formula	symmetry	case	method	remark	result
antiperovskite Ca3SnO	-	P_Sn center, substitution level 1/8	DFT (PBEsol)	doubtful	net spin moment of the cell 0.244 μB; largest spin moment on one atom 0.005 μB
Rb2KCu3As2	R-3m	neutral V_Cu center, 32-site supercell	DFT (PBEsol)	doubtful	net spin moment of the cell 0.184 μB; largest spin moment on one atom 0.023 μB
ZrTiVN3	P3m1	Ta_Zr center, substitution level 1/4	rSCAN	doubtful: it includes the strain energy of another functional's geometry	substitution energy 1.36 eV
V3PO7	R3m	-	hybrid DFT (HSE06)	-	largest spin moment on one atom 1.636 μB
Cd2HgZnS4	P1	neutral V_Hg center, 32-atom cell, chemical potentials of the pure elements	SevenNet-0 (machine-learned potential)	-	formation energy 2.13 eV
YTi2Rh3	P4/mmm	(110) surface, 8.7 Å film	DFT (r2SCAN)	-	work function 3.81 eV
BeZn4S5	I-4m2	-	PET-OMAD-S (machine-learned potential)	-	volume 18.1 Å³ per atom
ordered Sn0.5Ge0.1875Si0.3125	Pm	In_Sn center (site 7 of 8), substitution level 1/16	PET-MAD-S 1.6 (machine-learned potential)	-	substitution energy 0.01 eV